Simulation summary

GAM gives substitutional nickel on the iron site in ScFeC<sub>2</sub> in P4/nmm (1 of 8 replaced) a mean density of states in a window of roughly ±0.4 eV centred on E<sub>F</sub> of 0.444 states/eV per atom, a spin polarization near the Fermi level of -49.49 %, a net spin magnetisation per cell of 6.409 μB and a largest local spin magnetic moment μ<sub>spin</sub> of 1.710 μB.
optB86b-vdW predicts that a two-dimensional (2D) nanosheet of TiTe<sub>5</sub> in Cmcm (thickness of 2 layers) has a mean density of states in a window of roughly ±0.2 eV centred on E<sub>F</sub> of 0.140 states/eV per atom.
optPBE-vdW predicts that Sr<sub>7</sub>CaNi<sub>2</sub>S<sub>12</sub> in R32 (remark: doubtful: it includes the strain energy of another functional's geometry) has an energy relative to the composition-weighted average of Ca<sub>4</sub>NiS<sub>6</sub> and Sr<sub>4</sub>NiS<sub>6</sub> in their R-3c forms of -10.40 meV atom⁻¹.
LAK gives neutral interstitial argon in ZrRh<sub>5</sub>Si in P4/mmm (supercell size: 28 atoms) a mean density of states in a window of roughly ±0.4 eV centred on E<sub>F</sub> of 0.683 states/eV per atom.